DFT results

O$_{9}$Te$_{3}$W [P6$_{3}$], (10$\bar{1}$1)-oriented surface
functional: r²SCAN+rVV10
surface energy σ: 0.55 J/m2

Y2Ti3O9 [Pnma], (001) surface
functional: r2SCAN meta-GGA
surface energy σ: 1.26 J/m2

Cs$_{3}$SiTe$_{4}$Tl [P$\bar{4}$3n], (100)-oriented surface
functional: r²SCAN+rVV10
surface energy σ: 0.22 J/m2

GaHf$_{2}$O$_{8}$Ta [I$\bar{4}$2m], (103)-oriented surface
functional: DFT (PBEsol)
surface energy σ: 1.39 J/m2